First-principles data

Calculations on CH3I* → CH3* + I* on the Si-terminated (10-11) surface of hexagonal MoSi2 with harmonic transition-state theory on rev-vdW-DF2 (remark: this method missed its lab check on barriers; the surface itself rearranges) yield a log10(k_rev/s⁻¹) at 300 °C, per site at unit coverages of -7.5.
Calculations on gaseous RuO2Br2⁺ (doublet, cation of: dibromodioxoruthenium) with ωB97X-D3(BJ) yield a q_Hirshfeld(Ru) of 0.88 e, a per-atom O Hirshfeld charge of -0.11 e, a per-atom Br Hirshfeld charge of 0.17 e, a Ru Hirshfeld spin population of 0.48, a Hirshfeld spin density on each oxygen atom of 0.07 and a Hirshfeld spin density on each bromine atom of 0.19.